Computed values

Crystal & System & Functional & Remark & Result \\
\hline
amorphous In-Ga-Zn-O (In:Ga:Zn = 4:1:1) & O atom (bonded to 4 In; 3.11 Å from the defect) at interstitial H (charge +1; as a hydroxyl; nearest metals In at 2.4 Å, In at 2.6 Å, In at 2.7 Å, Zn at 2.7 Å and In at 3.1 Å) & HSE06 on r²SCAN geometries & such values missed their lab check; a learned potential made the glass; the sign means little, as η is near 1 & C_Q(¹⁷O) 2.82 MHz \\
a-Al$_{2}$O$_{3}$ with a surface OH coverage of 7.2 per nm² & reaction O-[C3H9Si]* + MoOF4 → O-MoOF3* + [C3H9Si]F at a full inhibitor layer of (dimethylamino)trimethylsilane (bound by SiMe3(NMe2) + H* → SiC3H9* + C2H7N; 2.7 per nm²), surface cell area 1.11 nm², p = 10 Pa & transition-state theory on rev-vdW-DF2//r²SCAN+rVV10 & not checked against measurements; an unconfirmed saddle; one patch of a glass that a learned potential made; the slab has a lower form; with estimated vibrations & decadic logarithm of the rate coefficient in s⁻¹ for reaction out of the adsorbed state at 400 °C 4.7 \\
otherwise H-covered Si(001)-2×1 with unrebonded SB steps & reaction SiH2Cl2(g) → SiHCl2* + H* (dissociative adsorption) at two neighbouring atoms of a step's edge (bare Si and bare Si), 4.73 nm² cell & rev-vdW-DF2//r²SCAN+rVV10 & r2SCAN+rVV10 missed its lab check on barriers; a spin crossing wasn't calculated & activation energy from the adsorbed state 0.09 eV; TS energy vs. separated reactants -0.27 eV; ΔE‡_rev 2.13 eV; maximum uphill energy along the reaction pathway, from any state to any later one 0.09 eV \\
HCl(aq) + Sc(OH)$_{2}$(OSc(OH)$_{2}$(H$_{2}$O))(H$_{2}$O)(aq) → ScCl(OH)$_{2}$(H$_{2}$O)(aq) + Sc(OH)$_{3}$(H$_{2}$O)(aq) & undissociated species, c = 1 mol/L, pure H2O as implicit solvent only & ωB97M-V/SMD//B3LYP-D4 & checked against only a few measurements & ΔG of reaction (25 °C) -35.3 kJ mol⁻¹; electronic energy change of the reaction -23.8 kJ mol⁻¹ \\